Calculated properties

1. MnPSe$_{3}$ (manganese phosphorus triselenide) (R$\bar{3}$), +4.5% shear strain between [11-20] and [1-100]: LDA conduction-band effective mass 1.43 m₀